DFT results

r2SCAN gives an O atom (bonded to 3 In and 1 Zn; 2.61 Å from the defect) at an O vacancy holding one H (charge +1; as H on metal; the missing O was bonded to 2 In and 1 Ga; nearest metals Ga at 1.9 Å, In at 2.3 Å, In at 2.6 Å, Zn at 2.8 Å and In at 3.1 Å) in amorphous InGaZnO4 quenched at 270 K/ps (remark: such values missed their lab check; a learned potential made the glass; the sign means little, as η is near 1) a quadrupole coupling C_Q of ¹⁷O of -2.59 MHz and a field-gradient asymmetry η of 0.94.